Computed values

At the HSE06 level, KBaTaReO6 in F-43m shows a magnetization M of 0.00 μ_B/atom.
At the r2SCAN level, Nb₄Si in P4bm (non-spin-polarized) shows a ΔE_f of -0.28 eV atom⁻¹.
According to r2SCAN, YAg3PdO4 in P1 has a mass density of 7.19 g/cm^3, an E_compound − E_competing phases of 134 meV/atom, a cohesive energy of 4.34 eV atom⁻¹ and a DOS at E_F of 0.10 per eV per atom.
At the r2SCAN+rVV10 level, Pt₃Se₄ in R3̄m (non-spin-polarized) shows a calculated bandgap energy of 0.00 eV.